First-principles data

## monoclinic Y2O3 (space group C2/m), (20-1) surface
the study of adsorption in HSE06+D4 (starting from r2SCAN's structures) results
E_ads of OH (HSE06+D4): 1.60 eV

## thortveitite-type In2Si2O7, (110) surface plane
the study of adsorption in HSE06+D4 (starting from r2SCAN's structures) results
E_ads of OH (HSE06+D4): 2.093 eV

## Al3MoHf2 (space group R-3m), (02-21) surface plane
the study of adsorption in HSE06+D4 (starting from r2SCAN's structures) results
E_ads of OH (HSE06+D4): -2.02 eV
Cl adsorption energy (HSE06+D4): -2.64 eV
ΔΔE_ads(Cl − OH) with the D4-corrected HSE06 hybrid functional: -0.62 eV

## Cr3NaO8 (space group C2/m), (001) surface plane
the study of adsorption in HSE06+D4 (starting from r2SCAN's structures) results
E_ads of OH (HSE06+D4): 2.49 eV